We ran HISS on orthorhombic indium orthoniobate (space group P21212) (remark: doubtful: it includes the strain energy of another functional's geometry) and found that its ΔE vs. P2/c order is 87.14 meV atom⁻¹.